Simulation summary

We ran GGA-PBEsol on rhombohedral Ba2GeAl in R3m, rhombohedral and found that its elastic constant C13 is 5.84 GPa, its elastic constant C33 is 27.82 GPa, its elastic constant C44 is 3.98 GPa, its Drude plasma energy (mean over directions) is 2.832 eV, its Drude plasma energy (in the basal plane) is 3.117 eV and its Drude plasma energy (along c) is 2.150 eV.
When tetragonal BaYPt2 in P4/mmm, tetragonal is calculated with GGA-PBEsol, the elastic constant C13 is 51.14 GPa, the elastic constant C33 is 138.7 GPa, the elastic constant C44 is 21.48 GPa, the Drude plasma energy (mean over directions) is 4.797 eV, the Drude plasma energy (in the basal plane) is 5.187 eV and the Drude plasma energy (along c) is 3.902 eV.
When Cu4ZrS4 in I-42m is calculated with GGA-PBEsol, the elastic constant C13 is 68.72 GPa, the elastic constant C33 is 122.2 GPa, the elastic constant C44 is 34.86 GPa, the Poisson's ratio (Hill average) is 0.314, the longitudinal speed of sound in a polycrystal is 5.299 km/s and the transverse speed of sound in a polycrystal is 2.758 km/s.
When tetragonal EuNiZnAl2 in I4mm, tetragonal is calculated with GGA-PBEsol, the elastic constant C13 is 67.53 GPa, the elastic constant C33 is 114.7 GPa, the elastic constant C44 is 47.25 GPa, the largest spin moment on one atom is 6.655 μB, the Poisson's ratio (Hill average) is 0.311 and the longitudinal speed of sound in a polycrystal is 4.571 km/s.
We ran GGA-PBEsol on Cd2Zn3S3Se2 in R3m and found that its elastic constant C13 is 42.87 GPa, its elastic constant C33 is 122.7 GPa, its elastic constant C44 is 19.90 GPa, its Poisson's ratio (Hill average) is 0.334, its longitudinal speed of sound in a polycrystal is 4.365 km/s and its transverse speed of sound in a polycrystal is 2.180 km/s.
When CaCoCu2O4 in P4/mmm is calculated with GGA-PBEsol, the elastic constant C13 is 22.41 GPa, the elastic constant C33 is 78.67 GPa, the elastic constant C44 is 14.74 GPa, the largest spin moment on one atom is 1.214 μB and the Poisson's ratio (Hill average) is 0.330.
We ran GGA-PBEsol on tetragonal Sr3PbSe4 in P4/mmm, tetragonal and found that its elastic constant C13 is 14.58 GPa, its elastic constant C33 is 111.4 GPa, its elastic constant C44 is 18.05 GPa, its Poisson's ratio (Hill average) is 0.252, its longitudinal speed of sound in a polycrystal is 3.911 km/s and its transverse speed of sound in a polycrystal is 2.252 km/s.
In experiments on MgSiO3 (enstatite, Pbca), the Poisson's ratio is 0.22. In experiments on MgSiO3 (perovskite, Pnma), the longitudinal speed of sound is 10.93 km/s (isotropic aggregate value) and the transverse speed of sound is 6.69 km/s (298 K, isotropic average). We ran GGA-PBEsol on MgSiO3 in R3c and found that its elastic constant C13 is 117.0 GPa, its elastic constant C33 is 383.1 GPa, its elastic constant C44 is 141.5 GPa, its Poisson's ratio (Hill average) is 0.236, its longitudinal speed of sound in a polycrystal is 10.45 km/s and its transverse speed of sound in a polycrystal is 6.140 km/s.
When tetragonal WMo2Ni in I4/mmm, tetragonal is calculated with GGA-PBEsol, the elastic constant C13 is 260.2 GPa, the elastic constant C33 is 306.2 GPa, the elastic constant C44 is 109.1 GPa, the Poisson's ratio (Hill average) is 0.400, the longitudinal speed of sound in a polycrystal is 5.214 km/s and the transverse speed of sound in a polycrystal is 2.133 km/s.
We ran HSE on ZrIn2Si in I4/mmm and found that its elastic constant C13 is 47.75 GPa, its elastic constant C33 is 153.4 GPa, its elastic constant C44 is 34.93 GPa, its Poisson's ratio (Hill average) is 0.298, its longitudinal speed of sound in a polycrystal is 4.658 km/s and its transverse speed of sound in a polycrystal is 2.497 km/s.
We ran optPBE-vdW on tetragonal Na2Mg2AsSb in P4mm, tetragonal and found that its elastic constant C13 is 16.81 GPa, its elastic constant C33 is 58.13 GPa, its elastic constant C44 is 15.25 GPa, its Poisson's ratio (Hill average) is 0.251, its longitudinal speed of sound in a polycrystal is 4.184 km/s and its transverse speed of sound in a polycrystal is 2.414 km/s.
When trigonal SrCoO6Cl in P312, trigonal is calculated with LDA+U, the elastic constant C13 is 71.95 GPa, the elastic constant C33 is 184.2 GPa, the elastic constant C44 is 55.50 GPa, the Poisson's ratio (Hill average) is 0.295, the longitudinal speed of sound in a polycrystal is 6.964 km/s and the transverse speed of sound in a polycrystal is 3.755 km/s.
We ran DFT-LDA on rhombohedral Ca4As2ClI in R-3m, rhombohedral and found that its elastic constant C13 is 22.84 GPa, its elastic constant C33 is 56.61 GPa, its elastic constant C44 is 23.59 GPa, its Poisson's ratio (Hill average) is 0.240, its longitudinal speed of sound in a polycrystal is 4.426 km/s and its transverse speed of sound in a polycrystal is 2.587 km/s.
We ran GGA-PBEsol on tetragonal ZnInAlTe4 in I-4, tetragonal and found that its elastic constant C13 is 24.62 GPa, its elastic constant C33 is 45.54 GPa, its elastic constant C44 is 25.75 GPa, its Poisson's ratio (Hill average) is 0.255, its longitudinal speed of sound in a polycrystal is 3.181 km/s and its transverse speed of sound in a polycrystal is 1.825 km/s.
We ran vdW-DF3-opt1 on trigonal BaSr2Sb2 in P-3m1, trigonal and found that its elastic constant C13 is 24.62 GPa, its elastic constant C33 is 27.40 GPa, its elastic constant C44 is 20.99 GPa, its Poisson's ratio (Hill average) is 0.287, its longitudinal speed of sound in a polycrystal is 3.235 km/s and its transverse speed of sound in a polycrystal is 1.768 km/s.
When tetragonal TiTaWAg in P4mm, tetragonal is calculated with GGA-PBEsol, the elastic constant C13 is 138.6 GPa, the elastic constant C33 is 206.4 GPa, the elastic constant C44 is 50.18 GPa, the Drude plasma energy (mean over directions) is 4.603 eV, the Drude plasma energy (in the basal plane) is 4.339 eV and the Drude plasma energy (along c) is 5.091 eV.
We ran GGA-PBEsol on tetragonal CaSiN2 in I-42d, tetragonal and found that its elastic constant C13 is 109.7 GPa, its elastic constant C33 is 133.5 GPa, its elastic constant C44 is 111.1 GPa, its Poisson's ratio (Hill average) is 0.269, its longitudinal speed of sound in a polycrystal is 8.586 km/s and its transverse speed of sound in a polycrystal is 4.829 km/s.
When tetragonal BaMgAsH in P4/nmm, tetragonal is calculated with GGA-PBEsol, the elastic constant C13 is 27.82 GPa, the elastic constant C33 is 39.19 GPa, the elastic constant C44 is 31.00 GPa, the Poisson's ratio (Hill average) is 0.225, the longitudinal speed of sound in a polycrystal is 4.060 km/s and the transverse speed of sound in a polycrystal is 2.420 km/s.
When chalcopyrite ZnSiN2 is calculated with GGA-PBEsol, the elastic constant C13 is 167.7 GPa, the elastic constant C33 is 303.4 GPa, the elastic constant C44 is 171.5 GPa, the Poisson's ratio (Hill average) is 0.261, the longitudinal speed of sound in a polycrystal is 8.673 km/s and the transverse speed of sound in a polycrystal is 4.935 km/s.
We ran GGA-PBEsol on tetragonal MoZrCrRu in P4mm, tetragonal and found that its elastic constant C13 is 149.6 GPa, its elastic constant C33 is 356.7 GPa, its elastic constant C44 is 53.95 GPa, its Poisson's ratio (Hill average) is 0.344, its longitudinal speed of sound in a polycrystal is 5.902 km/s and its transverse speed of sound in a polycrystal is 2.879 km/s.
When rhombohedral CsK2Au3Bi2 in R-3m, rhombohedral is calculated with GGA-PBEsol, the elastic constant C13 is 14.54 GPa, the elastic constant C33 is 35.37 GPa, the elastic constant C44 is 14.43 GPa, the Poisson's ratio (Hill average) is 0.274, the longitudinal speed of sound in a polycrystal is 2.102 km/s and the transverse speed of sound in a polycrystal is 1.173 km/s.
When tetragonal ZrAl2Ga in I4/mmm, tetragonal is calculated with HSEsol, the elastic constant C13 is 45.17 GPa, the elastic constant C33 is 231.4 GPa, the elastic constant C44 is 97.11 GPa, the Poisson's ratio (Hill average) is 0.184, the longitudinal speed of sound in a polycrystal is 6.768 km/s and the transverse speed of sound in a polycrystal is 4.211 km/s.
When CsNaMg2Sb2 in P4mm is calculated with GGA-PBEsol, the elastic constant C13 is 10.68 GPa, the elastic constant C33 is 22.28 GPa, the elastic constant C44 is 4.24 GPa, the Poisson's ratio (Hill average) is 0.288, the longitudinal speed of sound in a polycrystal is 2.887 km/s and the transverse speed of sound in a polycrystal is 1.575 km/s.
When rhombohedral CaMgBiI in R-3m, rhombohedral is calculated with rVV10, the elastic constant C13 is 13.04 GPa, the elastic constant C33 is 31.01 GPa, the elastic constant C44 is 10.89 GPa and the Poisson's ratio (Hill average) is 0.270.
We ran N12 on CaIrB in P-6m2 and found that its elastic constant C13 is 58.84 GPa, its elastic constant C33 is 142.3 GPa, its elastic constant C44 is 36.11 GPa, its Drude plasma energy (mean over directions) is 5.064 eV, its Drude plasma energy (in the basal plane) is 5.882 eV and its resistivity times mean free path, ρλ (mean over directions) is 14.39 10⁻¹⁶ Ω m².
When trigonal MgCd2STe2 in P3m1, trigonal is calculated with GGA-PBEsol, the elastic constant C13 is 29.33 GPa, the elastic constant C33 is 72.07 GPa, the elastic constant C44 is 12.12 GPa, the Poisson's ratio (Hill average) is 0.349, the longitudinal speed of sound in a polycrystal is 3.580 km/s and the transverse speed of sound in a polycrystal is 1.723 km/s.
We ran GGA-PBEsol on LiAlS2 in R-3m and found that its elastic constant C13 is 24.35 GPa, its elastic constant C33 is 105.6 GPa, its elastic constant C44 is 36.51 GPa, its Poisson's ratio (Hill average) is 0.205, its longitudinal speed of sound in a polycrystal is 7.142 km/s and its transverse speed of sound in a polycrystal is 4.352 km/s.
We ran GGA-PBEsol on hexagonal ScPdGa in P-6m2, hexagonal and found that its elastic constant C13 is 69.32 GPa, its elastic constant C33 is 118.6 GPa, its elastic constant C44 is 37.79 GPa, its Drude plasma energy (mean over directions) is 4.526 eV, its Drude plasma energy (in the basal plane) is 3.964 eV and its Drude plasma energy (along c) is 5.479 eV.
When CaCoPtO6 in P312 is calculated with GGA-PBEsol, the elastic constant C13 is 74.56 GPa, the elastic constant C33 is 108.8 GPa, the elastic constant C44 is 48.12 GPa, the Poisson's ratio (Hill average) is 0.311, the longitudinal speed of sound in a polycrystal is 5.418 km/s and the transverse speed of sound in a polycrystal is 2.840 km/s.
We ran optPBE-vdW on trigonal AlSnTe3 in P-31m, trigonal and found that its elastic constant C13 is 6.27 GPa, its elastic constant C33 is 21.63 GPa, its elastic constant C44 is 1.03 GPa and its Poisson's ratio (Hill average) is 0.342.
When SrAuSi in P-6m2 is calculated with HSEsol, the elastic constant C13 is 47.14 GPa, the elastic constant C33 is 72.50 GPa, the elastic constant C44 is 32.33 GPa, the Poisson's ratio (Hill average) is 0.300, the longitudinal speed of sound in a polycrystal is 3.932 km/s and the transverse speed of sound in a polycrystal is 2.102 km/s.
We ran GGA-PBEsol on tetragonal Cu2ZnBr4 in I-42m, tetragonal and found that its elastic constant C13 is 20.36 GPa, its elastic constant C33 is 33.98 GPa, its elastic constant C44 is 16.76 GPa, its Poisson's ratio (Hill average) is 0.297, its longitudinal speed of sound in a polycrystal is 2.798 km/s and its transverse speed of sound in a polycrystal is 1.502 km/s.